First-principles data

LAK on r2SCAN geometries run on amorphous In-Ga-Zn oxide (In:Ga:Zn = 5:1:3), In atom (neighbours O at 2.00, 2.11, 2.13, 2.22 and 2.46 Å; nearest metal Ga at 2.89 Å; 2.68 Å from the defect) at an O vacancy (charge +2; the missing O was bonded to 2 In and 1 Zn; nearest metals Zn at 2.2 Å, In at 2.3 Å, In at 2.7 Å, Zn at 3.2 Å and In at 3.3 Å) (remark: such values missed their lab check, which had only other elements; a learned potential made the glass) finished: quadrupole coupling C_Q of ¹¹⁵In = -367 MHz, field-gradient asymmetry η = 0.45
r²SCAN run on a-InGaZnO₄ (low density, 4.75 g/cc), In atom (bonded to 5 O; 3.87 Å from the defect) at interstitial H (charge +1; as a hydroxyl; nearest metals Zn at 2.4 Å, Ga at 2.5 Å, Zn at 2.7 Å, Zn at 3.3 Å and Zn at 3.3 Å) (remark: such values missed their lab check, which had only other elements; a learned potential made the glass; includes a lasting rearrangement of the glass) finished: quadrupole coupling C_Q of ¹¹⁵In = -201 MHz, field-gradient asymmetry η = 0.88
HSE06 on r2SCAN geometries run on amorphous indium gallium zinc oxide with an atomic ratio of In:Ga:Zn = 2:1:1, In atom (bonded to 5 O at 2.11 to 2.22 Å), defect-free, quenched sample 1 (remark: such values missed their lab check, which had only other elements; a learned potential made the glass) finished: quadrupole coupling C_Q of ¹¹⁵In = 267 MHz
r2SCAN with semicore states run on amorphous In-Ga-O with In:Ga = 3:1, In atom (bonded to 5 O at 2.08 to 2.55 Å), defect-free, quenched sample 1 (remark: such values missed their lab check, which had only other elements; a learned potential made the glass) finished: quadrupole coupling C_Q of ¹¹⁵In = -311 MHz
LAK on r2SCAN geometries run on amorphous In2O3, In atom (bonded to 6 O; 2.51 Å from the defect) at interstitial H (charge -1; as a hydroxyl; nearest metals In at 2.4 Å, In at 2.5 Å, In at 2.6 Å, In at 2.8 Å and In at 3.1 Å) (remark: such values missed their lab check, which had only other elements; a learned potential made the glass; the structure isn't a minimum in HSE06; metals trap two of the electrons, and in HSE06 such forms are almost never as stable as charge +1; includes a lasting rearrangement of the glass) finished: quadrupole coupling C_Q of ¹¹⁵In = 197 MHz
r²SCAN run on amorphous In-Ga-Zn oxide (In:Ga:Zn = 1:2:1), In atom (bonded to 6 O; 2.46 Å from the defect) at interstitial H (charge -1; as a hydroxyl; nearest metals Ga at 2.3 Å, In at 2.5 Å, Ga at 2.6 Å, In at 2.8 Å and Ga at 2.9 Å) (remark: such values missed their lab check, which had only other elements; a learned potential made the glass; it may ionize in a larger cell; metals trap two of the electrons, and in HSE06 such forms are almost never as stable as charge +1; includes a lasting rearrangement of the glass) finished: quadrupole coupling C_Q of ¹¹⁵In = 215 MHz, field-gradient asymmetry η = 0.40
LAK on r2SCAN geometries run on amorphous In-Ga-Zn oxide (In:Ga:Zn = 2:3:1), In atom (bonded to 6 O; 3.57 Å from the defect) at an O vacancy holding one H (charge +1; as H on metal; the missing O was bonded to 1 In and 2 Ga; nearest metals Ga at 2.0 Å, In at 2.0 Å, Ga at 2.4 Å, Ga at 3.5 Å and Zn at 3.5 Å) (remark: such values missed their lab check, which had only other elements; a learned potential made the glass; the sign means little, as η is near 1) finished: quadrupole coupling C_Q of ¹¹⁵In = -113 MHz
r2SCAN with semicore states run on amorphous indium gallium zinc oxide with an atomic ratio of In:Ga:Zn = 10:1:1, In atom (bonded to 6 O at 2.17 to 2.45 Å), defect-free, quenched sample 4 (remark: such values missed their lab check, which had only other elements; a learned potential made the glass) finished: quadrupole coupling C_Q of ¹¹⁵In = -149 MHz